Simulation summary

ReMn (P-6m2), no spin
functional: r2SCAN meta-GGA
ρ: 15.62 g/cm3
cohesive energy: 5.02 eV atom⁻¹
electronic density of states at the Fermi level N(EF): 1.146 per eV per atom